Simulation summary

the aqueous cleavage of the Si-Si bond of Si(SiH3)2(OH)-SiH3 (a cluster model of silicon) by H2F3⁻, 3 further explicit waters, etchant at 1 mol/L, associative path
functional: ωB97M-V/SMD//B3LYP-D4
remark: this method missed its lab check
electronic energy of the product complex relative to the separated reactants: -130.9 kJ/mol

a-Si3N4 with an areal density of 4.3 per nm² for NH2 and 4.3 per nm² for NH, reaction [CO2]H* + RuO4 → [CO2]ORuO2(OH)* at a full inhibitor layer of HCOOH (bound by HCOOH + NH2* → CHO2* + NH3; 4.3 per nm²), less one molecule per cell,, 1.16 nm² supercell, gas pressure 10 Pa
functional: transition-state theory on optB88-vdW//r²SCAN+rVV10
remark: not checked against measurements; its edge-sharing tetrahedra may be unusually reactive; one patch of a glass that a learned potential made; the slab has a lower form; with estimated vibrations
Arrhenius activation energy of the reaction from the adsorbed state (250 °C): 0.65 eV
log10 of the rate constant of the reaction from the adsorbed state in s⁻¹ (250 °C): 5.6
log10 of the reverse rate constant in s⁻¹ (250 °C): -3.3
log10 of the reaction probability per collision (250 °C): -4.1

the gas-phase silylation Ni(CH2CHCH2)Cp + SiH4 → Ni(SiH3)Cp + CH3CHCH2
functional: PW6B95-D3(BJ)//ωB97X-D3(BJ)
remark: not checked against measurements
activation enthalpy at 298 K (from separated reactants, triplet path): 108.5 kJ/mol

Zr4NiP (P4/mcc, No. 124), cell and coordinates from the r²SCAN meta-GGA
functional: r²SCAN + spin-orbit coupling
ballistic conductance per area (across the (001) plane): 0.433 ×10¹⁵ S/m²
ballistic conductance per area (across the (100) plane): 0.367 ×10¹⁵ S/m²
ballistic conductance per area (across the (110) plane): 0.373 ×10¹⁵ S/m²
ballistic conductance per area (across the (101) plane): 0.430 ×10¹⁵ S/m²
ballistic conductance per area (across the (111) plane): 0.421 ×10¹⁵ S/m²

the gas-phase ion-pair formation e⁻ + ZnMe(hfac) → ZnMe⁺ + hfac⁻ + e⁻, hfac: hexafluoroacetylacetonato
functional: ωB97M-V//ωB97X-D3(BJ)
remark: not checked against measurements
thermochemical threshold energy at 0 K: 7.71 eV

Ni_2 supported on non-terminated Ge(100) with a p(2×2) buckled-dimer structure, putative ground state, reactive adsorption included
functional: r²SCAN+rVV10
remark: this method missed its lab check; an atom lies within the surface; it reacts with the surface, and a lower structure may well be missing
binding energy per atom against isolated adatoms (positive if bound): 0.47 eV
energy per atom relative to the bulk metal: 0.43 eV
binding energy per atom against free atoms (positive if bound): 4.42 eV

tetragonal (P4mm) BaTiO3(001) sandwiched between RuO2-terminated SrRuO3(001) electrodes under short-circuit conditions, 17 cation planes thick, ending in BaO, cubic perovskite SrRuO3 strained to fit the film, abrupt single-domain model, with Sr in place of all the outermost cations at its top interface, polarized toward the top interface, at the interface that the polarization points toward
functional: r²SCAN+rVV10
remark: not checked against measurements
distance from the film's outermost cations to the electrode's first plane: 1.89 Å
buckling of the electrode's first plane: 0.04 Å
Bader charge of the nearer half of the electrode: -2.01 e/nm²
mean Bader charge of the film's outermost O: -1.18 e
greatest height of the film's O beyond its outermost cations: -0.07 Å

CaF2 (Fm-3m), fluorite-type structure, in shear on (111) along [11-2], other stresses relaxed
functional: r2SCAN meta-GGA
lowest phonon frequency (over a small supercell's wavevectors without the translations, negative if imaginary, at 14% shear strain): 1.90 THz

zinc-blende aluminum phosphide, vacant P lattice site, [defect] = 1×10²⁰ cm⁻³, q = +3, ignoring scattering from mobile carriers
functional: HSE06 (partly with r²SCAN force constants) + T-matrix and Boltzmann transport
remark: the same calculation in r2SCAN missed its lab check on dopants that give free carriers; the defect's scattering is probably a little low; a lower structure may have been missed; this charge state may not be the stable one
lattice thermal conductivity at 200 K: 48.9 W/(m K)
lattice thermal conductivity at 400 K: 29.8 W/(m K)
lattice thermal conductivity at 600 K: 22.4 W/(m K)

EtOH adsorbed on fluorinated rutile SnO2(110), with 4.7 terminal F and 4.7 bridging F per nm², adsorbed as the whole molecule, 0.78 per square nanometre
functional: r²SCAN+rVV10
remark: not checked against measurements; depends on the slab's thickness
adsorption energy (negative if bound): -0.96 eV

silicon carbide (P63mc, No. 186), P occupying the C lattice site at a (4,4)-type quadruple Shockley fault lying in the (0001) plane, 4H polytype, Zhdanov notation read towards the Si face, charge state +1
functional: HSE06 on r²SCAN geometries (VASP)
remark: not checked against measurements; uncertain by about 0.01 eV from the potential step across the fault
segregation energy (on the site nearest the fault plane, negative if bound, from the bulk's cubic site, from the side of the polar fault on which the guest's energy is lower): 0.148 eV
segregation energy (on the lowest site near the fault, negative if bound, from the bulk's cubic site, from the side of the polar fault on which the guest's energy is lower): 0.097 eV

Ge3≡Ge• dangling bond near the GeO2/Ge(001) interface, 1.5 Å into the Ge from interface 2, total charge +1, reaction: Ge-H + H on an anion → bare Ge + H2
functional: HSE06 hybrid DFT
remark: one path at one site in one model; the end is hardly a minimum; not checked against measurements
reverse barrier: 0.05 eV

gas-phase dissociative ionization e⁻ + ZnMe(iPr) → ZnMe⁺ + iPr + 2 e⁻
functional: B2GP-PLYP-D3(BJ)//ωB97X-D3(BJ)
remark: not checked against measurements
thermochemical threshold energy at 0 K: 9.84 eV

indium zinc oxide (amorphous, 2 In per 1 Zn), In atom (neighbours O at 2.06, 2.15, 2.17, 2.37 and 2.44 Å; H at 1.81 Å; nearest metal Zn at 3.13 Å; 1.81 Å from the defect) at an O vacancy holding two H (charge 0; as two H on metals; the missing O was bonded to 4 In; nearest metals In at 2.1 Å, In at 2.2 Å, In at 2.7 Å, In at 3.0 Å and In at 3.5 Å)
functional: r2SCAN meta-GGA
remark: not checked against measurements; a learned potential made the glass; the structure isn't a minimum in HSE06; with the core hole its sign may differ
initial-state In 1s binding-energy shift (relative to its element's mean in the defect-free film): -0.22 eV
initial-state In 1s binding-energy shift (relative to the same atom without the defect): 0.04 eV

α-cristobalite SiO2(101) with single silanols (one OH per surface Si) at 4.9 per nm², reaction O-HfCl2(OH)* + H2O → O-HfCl(OH)2* + HCl (co-reactant's ligand exchange; following O-H* + HfCl4 → O-HfCl3* + HCl and then O-HfCl3* + H2O → O-HfCl2(OH)* + HCl; the grafted Hf is bonded to one O and one OH of the surface), 1.63 nm² simulation cell
functional: transition-state theory on ωB97M-V//r²SCAN+rVV10
remark: r2SCAN+rVV10 missed its lab check on barriers; the products lie above the transition state
log10 of the rate constant of crossing the barrier in s⁻¹ (from the adsorbed state, 300 °C): 6.1
log10 of the rate constant of crossing the barrier in s⁻¹ (from the adsorbed state, 400 °C): 7.3

second transition state in the aqueous cleavage of the Si-N bond of SiF2-NH in the ring SiF2NH(SiH2NH)2 (a cluster model of silicon nitride) by OH⁻, 3 further explicit waters, etchant at 1 mol/L, associative path; at this point: H transfer
functional: ωB97M-V/SMD//B3LYP-D4
Si-N Wiberg bond order (bond to the leaving group): 0.49
intrinsic atomic orbital charge on the central Si: 1.88 e
intrinsic atomic orbital charge on the leaving N: -1.07 e

bare W(110), reaction MoF6 → MoF5* + F* at a full inhibitor layer of 3-hexyne (bound by hexyne → C6H9* + ½ H2; 3.4 per nm²), less one molecule per cell,, 1.48 nm² cell
functional: r²SCAN+rVV10
remark: an unconfirmed saddle
reacting Mo-F distance at the transition state: 2.06 Å
reacting Mo-W distance at the transition state: 3.51 Å
reacting F-W distance at the transition state: 3.36 Å

the reaction Ru(cyclo[C(C(CH3)2)CHCHC(CH3)CHCH])* → Ru* + cyclo[C(C(CH3)2)CHCHC(CH3)CHCH]* on Ru(10-11)
functional: optB88-vdW//rev-vdW-DF2
remark: the same calculation in rev-vdW-DF2 missed its lab check
activation barrier from the adsorbed reactant: 1.22 eV

gas-phase dissociation GaMe2(NCO)⁺ → GaMe(NCO)⁺ + CH3
functional: ωB97M-V//ωB97X-D3(BJ)
remark: not checked against measurements
dissociation energy at 0 K: 0.72 eV

a-HfO2 (initially 6.7 OH/nm²) with 5.0 OH/nm² replaced by F, removal of one surface atom as HfF4(g), in-plane supercell area: 1.20 nm2
functional: r²SCAN+rVV10
remark: not checked against measurements; a rebuilt layer, which a real surface needn't reach; an upper bound; one patch of a glass that a learned potential made
removal energy (at the easiest site found, with any ligands taken from the surface): 5.30 eV

gas-phase reaction CoCp(CO) + HOSiH2OSiH2OH → CoH(OSiH2OSiH2OH)Cp(CO), second reactant: a molecular model of a pair of neighbouring silanols; surface modeled: silica
functional: ωB97X-D3(BJ)
activation entropy at 298 K and 1 bar (from separated reactants, singlet path): -217.7 J/(mol K)
zero-point contribution to the activation enthalpy (from separated reactants, singlet path): -1.8 kJ/mol

Sc-doped polar orthorhombic (Pca2_1) Hf0.5Zr0.5O2 with Sc on 6.25% of cation sites, compensating vacancies on 1.56% and uncompensated vacancies on 3.12% of the O sites, zero external stress, one special quasi-random Hf15Zr15Sc2O61 cell, domain-wall-free switching with interchange of the spacer and polar layers
functional: DFT (PBEsol)
remark: the same calculation in r2SCAN+rVV10 missed its lab check; real films switch at far lower fields
intrinsic coercive field from the path's steepest slope (forward): 10.8 MV/cm
intrinsic coercive field from the path's steepest slope (backward): 5.9 MV/cm

Si(111) surface with every top-layer atom capped by a single H, recoil ejection of SiH from the surface, kick 25° from the outward normal at a random open azimuth to the group SiH as a whole, which has 3 Si-Si bonds to the surface and whose Si lies 1.50 Å below the highest atom, 1.15 nm² cell at 0 K, one trajectory after a recoil of 10.03 eV
functional: r²SCAN molecular dynamics
rise of the SiH (at 7.88 fs): 0.57 Å
rise of the SiH (at 15.02 fs): 1.03 Å
rise of the SiH (at 24.85 fs): 1.54 Å
rise of the SiH (at 37.5 fs): 2.04 Å
rise of the SiH (at 52.21 fs): 2.52 Å
rise of the SiH (at 71.81 fs): 3.03 Å

the reactant complex of the gas-phase abstraction Cu(iPr-amd) + OH → Cu(CH3CH(CH2)NC(CH3)NCH(CH3)CH3) + H2O, doublet; iPr-amd: N,N'-diisopropylacetamidinate
functional: PW6B95-D3(BJ)//ωB97X-D3(BJ)
remark: not checked against measurements
enthalpy at 298 K relative to the separated reactants: -285.9 kJ/mol